Calculated properties

Formula, Case, Functional, Remark, Result
clean copper (111) surface, "bis(ethylcyclopentadienyl)ruthenium adsorbed on a full inhibitor layer of thiophene (bound by thiophene → C4H3S* + ½ H2; 4.7 per nm²), less one molecule per cell,, 1.48 nm² cell", transition-state theory on r²SCAN+rVV10, not checked against measurements; with estimated vibrations, Arrhenius activation energy of molecular desorption (250 °C) 0.84 eV; log10 of the prefactor of molecular desorption in s⁻¹ (250 °C) 18.2; log10 of the rate constant of molecular desorption in s⁻¹ (150 °C) 8.2; log10 of the rate constant of molecular desorption in s⁻¹ (250 °C) 10.2; log10 of the rate constant of molecular desorption in s⁻¹ (350 °C) 11.4
clean ruthenium (0001) surface, "bis(ethylcyclopentadienyl)ruthenium adsorbed on a full inhibitor layer of butyltrihydroxysilane (bound by Si(nBu)(OH)3 → SiC4H11O3* + ½ H2; 5.1 per nm²), 1.57 nm² cell", transition-state theory on optB88-vdW//r²SCAN+rVV10, not checked against measurements; with estimated vibrations, Arrhenius activation energy of molecular desorption (250 °C) 0.76 eV; log10 of the rate constant of molecular desorption in s⁻¹ (150 °C) 9.2; log10 of the rate constant of molecular desorption in s⁻¹ (250 °C) 10.9; log10 of the rate constant of molecular desorption in s⁻¹ (350 °C) 12.1
unpassivated a-HfO2 slab without adsorbates, "tricarbonyl(trimethylenemethane)ruthenium adsorbed on a full inhibitor layer of butanethiol (bound by BuSH → C4H9S* + H*; 0.8 per nm²), 1.19 nm² cell", transition-state theory on rev-vdW-DF2//r²SCAN+rVV10, not checked against measurements; one patch of a glass that a learned potential made; with estimated vibrations, Arrhenius activation energy of molecular desorption (250 °C) 0.88 eV; log10 of the rate constant of molecular desorption in s⁻¹ (150 °C) 6.6; log10 of the rate constant of molecular desorption in s⁻¹ (250 °C) 8.6; log10 of the rate constant of molecular desorption in s⁻¹ (350 °C) 9.9
bare W(110), "HfI4 adsorbed on a full inhibitor layer of aniline (bound by aniline → C6H6N* + ½ H2; 2.7 per nm²), less one molecule per cell,, 1.48 nm² cell", transition-state theory on optB88-vdW//r²SCAN+rVV10, not checked against measurements; with estimated vibrations, Arrhenius activation energy of molecular desorption (250 °C) 2.18 eV; log10 of the rate constant of molecular desorption in s⁻¹ (150 °C) -7.2; log10 of the rate constant of molecular desorption in s⁻¹ (250 °C) -2.2; log10 of the rate constant of molecular desorption in s⁻¹ (350 °C) 1.1
O-terminated TiN(111) with 1 ML O on the sites of the next N layer and H on 1/3 of the O atoms, "(1-ethyl-1,4-cyclohexadiene)(ethylbenzene)ruthenium adsorbed, 0.93 nm² cell", transition-state theory on rev-vdW-DF2//r²SCAN+rVV10, not checked against measurements; crowded by its periodic images, Arrhenius activation energy of molecular desorption (250 °C) 1.11 eV; log10 of the rate constant of molecular desorption in s⁻¹ (150 °C) 5.3; log10 of the rate constant of molecular desorption in s⁻¹ (250 °C) 7.9; log10 of the rate constant of molecular desorption in s⁻¹ (350 °C) 9.6; log10 of the rate constant of molecular desorption in s⁻¹ (450 °C) 10.8
clean molybdenum (110) surface, "Mo(CO)6 adsorbed on a full inhibitor layer of butyltrihydroxysilane (bound by Si(nBu)(OH)3 → SiC4H11O3* + ½ H2; 5.2 per nm²), less one molecule per cell,, 1.54 nm² cell", transition-state theory on r²SCAN+rVV10, not checked against measurements; the reference layer relaxed to a lower form; with estimated vibrations, Arrhenius activation energy of molecular desorption (250 °C) 0.35 eV; log10 of the prefactor of molecular desorption in s⁻¹ (250 °C) 16.4; log10 of the rate constant of molecular desorption in s⁻¹ (150 °C) 12.2; log10 of the rate constant of molecular desorption in s⁻¹ (250 °C) 13.0
amorphous SiO2 surface bearing 4.1 OH groups per nm², "(ethylcyclopentadienyl)(pyrrolyl)ruthenium adsorbed on a full inhibitor layer of (dimethylamino)trimethylsilane (bound by SiMe3(NMe2) + H* → SiC3H9* + C2H7N; 2.8 per nm²), less one molecule per cell,, 1.45 nm² cell", transition-state theory on ωB97M-V//r²SCAN+rVV10, not checked against measurements; one patch of a glass that a learned potential made; the slab has a lower form; with estimated vibrations, Arrhenius activation energy of molecular desorption (250 °C) 0.73 eV; log10 of the rate constant of molecular desorption in s⁻¹ (150 °C) 9.3; log10 of the rate constant of molecular desorption in s⁻¹ (250 °C) 11.0; log10 of the rate constant of molecular desorption in s⁻¹ (350 °C) 12.1
"amorphous Si3N4, surface groups: 4.3 NH2/nm² + 4.3 NH/nm²", "Mo(CO)6 adsorbed on a full inhibitor layer of octylphosphonic acid (bound by OctPO3H2 + NH2* → PC8H18O3* + NH3; 4.3 per nm²), 1.16 nm² cell", transition-state theory on ωB97M-V//r²SCAN+rVV10, not checked against measurements; one patch of a glass that a learned potential made; the slab has a lower form; with estimated vibrations, Arrhenius activation energy of molecular desorption (250 °C) 0.42 eV; log10 of the rate constant of molecular desorption in s⁻¹ (150 °C) 11.4; log10 of the rate constant of molecular desorption in s⁻¹ (250 °C) 12.3; log10 of the rate constant of molecular desorption in s⁻¹ (350 °C) 13.0
hydroxylated wz-ZnO(0001) slab with a bridging OH surface density of 5.6 nm⁻², "bis(cyclopentadienyl)ruthenium adsorbed, 1.08 nm² cell", transition-state theory on HSE06-D3(BJ)//r²SCAN+rVV10, not checked against measurements; the polar slab has an unscreened field, Arrhenius activation energy of molecular desorption (250 °C) 0.73 eV; log10 of the rate constant of molecular desorption in s⁻¹ (150 °C) 7.4; log10 of the rate constant of molecular desorption in s⁻¹ (250 °C) 9.1; log10 of the rate constant of molecular desorption in s⁻¹ (350 °C) 10.2; log10 of the rate constant of molecular desorption in s⁻¹ (450 °C) 11.0